| Formula | Space group | Case | Method | Result | experimental value |
|---|---|---|---|---|---|
| CaTiPb2O6 | P4mm | - | r2SCAN | calculated lowest direct band-gap energy E_dir 2.144 eV | - |
| PbSrO2 | P-3m1, no. 164 | on the lattice of BaSrO2 | MGGAC | calculated lowest direct band-gap energy E_dir 1.187 eV | - |
| Zn2AsN3 | Cmc21 | - | PBEsol | calculated lowest direct band-gap energy E_dir 1.603 eV | - |
| 1T-SnSe2 | P-3m1 | - | HSE06+D3(BJ) | calculated lowest direct band-gap energy E_dir 1.880 eV | smallest direct gap 1.62 eV (CdI2 type, single crystal, 300 K, forbidden direct transitions, optical absorption edge) |
| Ge3Si3N8 | R3, no. 146 | +3% uniaxial strain along [0001] | LC-ωPBE | calculated lowest direct band-gap energy E_dir 10.36 eV | - |
| AgCN | R3m | -0.5% biaxial strain in the (11-20) plane | HSE06+D3 | calculated lowest direct band-gap energy E_dir 5.174 eV; hole conductivity effective mass (directional harmonic mean) 1.516 m_0; E_strained − E_unstrained 0.667 meV atom⁻¹; average in-plane stress (tensile positive) -0.968 GPa | - |
| LaCuOSe | P4/nmm | - | evGW@r2SCAN | calculated lowest direct band-gap energy E_dir 2.999 eV | band gap 2.82 eV (tetragonal, direct) |
| Ga2CuPSe2 | I-4m2, no. 119 | - | HSE06 | calculated lowest direct band-gap energy E_dir 1.327 eV; median optical transition energy 5.532 eV | - |